Calculations on WNi6Zn (No. 123) with r²SCAN+rVV10 yield an average DOS within approximately ±0.2 eV of the Fermi level of 0.242 states/eV per atom.
Calculations on Sc4AsSe3 (No. 65) (biaxial ε∥ = +3%, (001) plane) with HSE06 hybrid DFT yield an average DOS within approximately ±0.2 eV of the Fermi level of 0.405 states/eV per atom, a strain energy per atom of 17.68 meV atom⁻¹ and an average in-plane stress (tensile positive) of 4.508 GPa.
Calculations on Mg2HfZrPt4 (No. 123) with SCAN yield an average DOS within approximately ±0.2 eV of the Fermi level of 0.449 states/eV per atom.
With mBEEF, we obtain for Rh2ZnIn (No. 123) (biaxial ε∥ = -1%, (110) plane) an average DOS within approximately ±0.2 eV of the Fermi level of 0.297 states/eV per atom, an avg. Fermi velocity vF of 6.826 10⁵ m/s, a strain energy per atom of 3.580 meV atom⁻¹ and an average in-plane stress (tensile positive) of -3.934 GPa.